transition-state theory on rev-vdW-DF2//r2SCAN+rVV10 (no better than guessing on published processes) run on bare Pt(111) versus amorphous SiO2 with 4.1 OH per nm², initial uptake of HfI4 with no inhibitor, precursor at 10 Pa (remark: this method missed its lab check on sticking probabilities; first steps on ideal surfaces, not a film's selectivity; one patch of a glass that a learned potential made; the reference surface relaxed to a lower form; the slab has a lower form; this approach missed its lab check on selectivity; uptake on Pt(111) may be too high) finished: log10[uptake rate on Pt(111) / uptake rate on SiO2] at 150 °C = 0.0, log10[uptake rate on Pt(111) / uptake rate on SiO2] at 250 °C = 0.0, log10[uptake rate on Pt(111) / uptake rate on SiO2] at 350 °C = 0.2